Q: What does MACE-MPA-0 (machine-learned potential) give for Pb2AlNbO6 (Fm-3m, No. 225)?
A: The heat of formation is -2.25 eV per atom.

Q: What does LDA give for MgNbRuNi (F-43m, No. 216)?
A: The heat of formation is -0.15 eV per atom.

Task: estimate the r2SCAN result for LiScS2 (P-3m1, No. 164).
Answer: heat of formation -2.02 eV per atom

Q: What does rev-vdW-DF2 give for ordered Si0.5Ge0.125Sn0.375 (Cmm2, No. 35) (remark: doubtful: it includes the strain energy of another functional's geometry)?
A: The heat of formation is 0.14 eV per atom.